Calculated properties

We ran r2SCAN meta-GGA on Si on Hf's site next to W on Hf's site in monoclinic HfO2 (P21/c) (net spin 1 μB at charge -1 and 2 μB at charge -2, in a metastable form at charge -2) (remark: may be a broken-symmetry spin state; the host also self-traps holes; such values missed their lab check) and found that its spectral width of the emission at T = 0 K (h⁺ capture, initial q = -2) is 0.54 eV.